## Al3PAsSb in C222
r2SCAN results
effective mass of electrons: 0.25 m₀

## ordered Cs0.25K0.25Rb0.5LiTe in I4mm
rev-vdW-DF2 results
effective mass of electrons: 0.24 m₀

## Cu2HgSiSSe3 in Cm
HSE06 results
effective mass of electrons: 0.14 m₀

## NaZnAsO4 in I-4
PBEsol results
effective mass of electrons: 0.43 m₀

## Cs2Rb2OBr2 in I4/mmm
PBEsol results
effective mass of electrons: 0.36 m₀

## Rb2HgGeSe4 in I-42m
r2SCAN results
effective mass of electrons: 0.48 m₀

## Pb2Sn2CdTe5 in P3m1
HLE17 results
effective mass of electrons: 0.23 m₀

## Mg2HgZn3Te6 in P3m1
PBEsol results
effective mass of electrons: 0.07 m₀

## Pb3CdS2Se2 in R3m
LDA results
remark: doubtful
effective mass of electrons: 0.13 m₀

## Cs2PbCl3I in I4mm
PBEsol results
effective mass of electrons: 0.32 m₀

## Hf2PtS4Se2 in P3m1
vdW-DF3-opt1 results
effective mass of electrons: 0.58 m₀

## Sr2TeI2 in P-3m1
vdW-DF-cx results
effective mass of electrons: 0.43 m₀

## LiBeAs in P63mc
AM05 results
effective mass of electrons: 0.42 m₀

## CaNbOsGa in F-43m
r2SCAN results
effective mass of electrons: 0.19 m₀

## ordered Cd0.75Zn0.25Te in R3m
LDA results
effective mass of electrons: 0.05 m₀

## NaAg3TiS4 in P-43m
r2SCAN results
remark: doubtful
effective mass of electrons: 1.90 m₀